Simulation summary

Compound & Space group & Case & Functional & Electron affinity [eV] \\
\hline
aluminum orthovanadate & C2/m & (010) slab, terminated by AlVO4 over AlVO4, from the bulk band edges & HSE06 & 4.45 \\